Calculated properties

When SrNi2As2O8 in R-3 is calculated with HSE06, the calculated widest gap near the Fermi level is 4.624 eV, the calculated gap between filled and empty levels is 4.624 eV and the largest spin moment on one atom is 1.751 μB. We ran r2SCAN0 on ordered Cs0.2Rb0.8F in C2/m, no. 12 and found that its calculated widest gap near the Fermi level is 8.526 eV and its calculated gap between filled and empty levels is 8.526 eV. We ran evGW0@PBEsol on Sc_Y (site 1 of 2) in yttrium sesquitelluride in Fddd, no. 70 (substituted fraction x = 1/16) and found that its calculated widest gap near the Fermi level is 1.308 eV and its calculated gap between filled and empty levels is 1.308 eV. When Al2B5N7 in Cm, no. 8 is calculated with optB86b-vdW, the calculated widest gap near the Fermi level is 1.939 eV and the calculated gap between filled and empty levels is 1.939 eV.